DFT results

At the PBE+U level, Cu4SbCo3O8 (R-3m) shows a volume of 12 A^3/atom.
According to MACE-MPA-0 (machine-learned potential), Co3Ni2Si10 (#12) (+2% [010] uniaxial strain) has a volume of 13 A^3/atom.
At the SevenNet-0 (machine-learned potential) level, GeZnSn2O6 (#146) (remark: doubtful: it relaxed to a cell whose proportions differ from the given one's by over 8%) shows a volume of 17 A^3/atom.
Measurements on SiC (4H, P63mc) at ambient pressure find a band gap of 3.1 eV (298 K). At the hybrid DFT (HSE06) level, 4H-SiC (P63mc) (at 15 GPa) shows a calculated band-gap energy of 3.2 eV.